Calculations on Fe3Co2Pt [P-3m1] with r²SCAN yield a magnetic moment per atom of 2.26 Bohr magnetons per atom.
With vdW-DF-C09, we obtain for Hf1 O8 Ti2 V1 [Cmmm] (+1.6% uniaxial strain along [100]) a magnetic moment per atom of 0.08 Bohr magnetons per atom.
Calculations on Mn2FePtNi4 [Pmm2] with GGA-PBEsol yield a magnetic moment per atom of 1.24 Bohr magnetons per atom.
With r²SCAN, we obtain for double perovskite Sr₂CoReO₆ (remark: not the ground state; doubtful) a magnetic moment per atom of 0.20 Bohr magnetons per atom.
With GGA-PBEsol, we obtain for Cu5 Eu1 K1 Pd5 [Cmm2] a magnetic moment per atom of 0.55 Bohr magnetons per atom.
Calculations on hexagonal BaVSe₃ [P6₃/mmc] with r²SCAN yield a magnetic moment per atom of 0.20 Bohr magnetons per atom.
Calculations on ordered CrW₀.₅Mo₀.₅N₂ [Pmm2] (-0.75% biaxial strain in the (001) plane) with GGA-PBEsol yield a magnetic moment per atom of 0.17 Bohr magnetons per atom.
With revTPSS, we obtain for Cr2 Mn1 S4 [C2/m] a magnetic moment per atom of 0.14 Bohr magnetons per atom. In the lab, Cr2 Mn1 S4 (spinel, Fd-3m) shows a saturation moment per atom of 0.171 μB (1.5 K, extrapolated to zero field, magnetization).
Calculations on Ta6Mn4Au5 [Pnnm] with GGA-PBE yield a magnetic moment per atom of 0.00 Bohr magnetons per atom.
With LDA (VWN), we obtain for Ti2CrPt [Fm-3m] (on the lattice of Ti2MoPt) a magnetic moment per atom of 0.00 Bohr magnetons per atom.
With r²SCAN, we obtain for Co4 Ge1 In1 [P-6m2] a magnetic moment per atom of 1.00 Bohr magnetons per atom.
With HSE, we obtain for Li2CoMn3O8 [R-3m] a magnetic moment per atom of 0.57 Bohr magnetons per atom.